Calculated properties

We ran r²SCAN on Zn8SeTe7 in Pmm2 and found that its formation energy is -0.6 eV/atom.

When Ti4MoRu3 in P4/mmm is calculated with GGA-PBEsol, the formation energy is -0.6 eV/atom.

When monoclinic AlSbSe4 in P2/m is calculated with r²SCAN+D3(BJ), the formation energy is -0.5 eV/atom.

When trigonal magnesium sulfide MgS in P3m1 is calculated with PET-OMat-S+D3(BJ) (machine-learned potential), the formation energy is -1.5 eV/atom. In experiments on MgS (Fm-3m), the formation enthalpy is -346 kJ/mol (298.15 K).

When tetragonal Ti-Ni-Zn compound Ti8NiZn3 in P4/mmm is calculated with HSE (remark: doubtful: it includes the strain energy of another functional's geometry), the formation energy is -0.2 eV/atom.

When AlSbSiS in P3m1 is calculated with RPA@r²SCAN, the formation energy is -0.5 eV/atom.

When Pd2Pt6In in Imm2 is calculated with r²SCAN+SOC (remark: doubtful: it includes the strain energy of another functional's geometry), the formation energy is -0.2 eV/atom.

When C4H8N10O8 in P-1 is calculated with SevenNet-0+D3(BJ) (machine-learned potential), the formation energy is -0.2 eV/atom.

We ran GGA-PBEsol on tetragonal lanthanum ruthenium germanide LaRuGe in P4/nmm and found that its formation energy is -0.7 eV/atom.

When rhombohedral Ba-Pd-Au-Ga compound BaPdAuGa in R3m is calculated with r²SCAN, the formation energy is -0.7 eV/atom.

When orthorhombic hafnium titanium nitride HfTi2N in Cmmm is calculated with HSE (remark: doubtful: it includes the strain energy of another functional's geometry), the formation energy is -1.1 eV/atom.

We ran GGA-PBEsol on hexagonal Mg3Y3PtAuAl in P-6 and found that its formation energy is -0.6 eV/atom.

When rhombohedral AuInSTe in R3m is calculated with rSCAN, the formation energy is -0.3 eV/atom.

We ran GGA-PBEsol on monoclinic TiAsO4F in C2/m and found that its formation energy is -2.2 eV/atom.

We ran r²SCAN on monoclinic iridium zirconium telluride IrZrTe4 in P2/m (remark: doubtful: it includes the strain energy of another functional's geometry) and found that its formation energy is -0.6 eV/atom.

When MnNi2In3 in P4/mmm is calculated with r²SCAN, the formation energy is -0.1 eV/atom.